Pd5Zn2Si (Pbam), In substituting for Zn, 1 in 8 by r2SCAN → density of electronic states g(E) within roughly 0.4 eV on either side of the Fermi level 0.290 states/eV per atom
Hf3MoC2Si2 (P3m1) by r²SCAN+SOC → density of electronic states g(E) within roughly 0.4 eV on either side of the Fermi level 0.287 states/eV per atom
Sr2PtAuN (P4/mmm), neutral interstitial gold, calculated in a cell of 30 atoms by r2SCAN → density of electronic states g(E) within roughly 0.4 eV on either side of the Fermi level 0.416 states/eV per atom
Pd7Al3 (P-1), mercury-for-aluminum substitution (10-fold site), 1 out of 9 by HSE06 → density of electronic states g(E) within roughly 0.4 eV on either side of the Fermi level 0.231 states/eV per atom
La2Fe2CoPtB4 (C222) by r2SCAN (remark: doubtful: the average over energy may be far from the value at the Fermi level itself, and can even change the other way) → density of electronic states g(E) within roughly 0.4 eV on either side of the Fermi level 0.432 states/eV per atom
MnAl (Pm-3m) by WC → density of electronic states g(E) within roughly 0.4 eV on either side of the Fermi level 0.967 states/eV per atom, near-EF spin polarization -77.14 %, highest spin moment of any atom 1.772 μ_B; vs experiment: MnAl (τ, P4/mmm): ordered moment 1.94 μB (for Mn)
Mg2AgGa8 (P4/mmm), neutral antisite silver on the gallium sublattice (site 2 of 3), calculated in a cell of 33 atoms by HSE03 → density of electronic states g(E) within roughly 0.4 eV on either side of the Fermi level 0.320 states/eV per atom
Ta2MoSe4Te2 (P3m1) by rev-vdW-DF2 → density of electronic states g(E) within roughly 0.4 eV on either side of the Fermi level 0.627 states/eV per atom
LuCu2O4 (I41/a) by BEEF-vdW → density of electronic states g(E) within roughly 0.4 eV on either side of the Fermi level 0.361 states/eV per atom, near-EF spin polarization 38.51 %, highest spin moment of any atom 0.254 μ_B
V9Mo2 (C2/m) by LDA → density of electronic states g(E) within roughly 0.4 eV on either side of the Fermi level 1.362 states/eV per atom
Cu2PS4 (I-42m), antimony-for-phosphorus substitution, 1 out of 8 by LDA → density of electronic states g(E) within roughly 0.4 eV on either side of the Fermi level 0.676 states/eV per atom
CaPd2GeSi (P4/nmm), neutral Pd-on-Ca antisite, 30-atom cell by PBEsol → density of electronic states g(E) within roughly 0.4 eV on either side of the Fermi level 0.467 states/eV per atom
Mg6AuBi2 (P-62m), neutral Mg vacancy (10-fold site), 27-atom cell by rMS-RPBEl → density of electronic states g(E) within roughly 0.4 eV on either side of the Fermi level 0.348 states/eV per atom
BaSrMg5Ag5 (Pmmm) by BEEF-vdW → density of electronic states g(E) within roughly 0.4 eV on either side of the Fermi level 0.522 states/eV per atom, mixing energy relative to Sr2Mg5Ag5 and Ba2Mg5Ag5 in the Pmmm structure 0.088 meV/atom
La5Pb3Se (P63/mcm) by HISS → density of electronic states g(E) within roughly 0.4 eV on either side of the Fermi level 0.509 states/eV per atom
Zr12In2BiSb (Fm-3) by optB88-vdW → density of electronic states g(E) within roughly 0.4 eV on either side of the Fermi level 1.233 states/eV per atom